[HSE06] Hf5Se4 in I4/m, #87, I atom occupying a Se lattice site (I_Se), on 1 of 12 sublattice sites: energy of substitution = 1.91 eV
[HSE06] Y5InTe4, (001) thin film, slab thickness of about 9 Å, indexed in the ordered cell, In atoms nearest the surface replaced with Tl: electron work function = 3.11 eV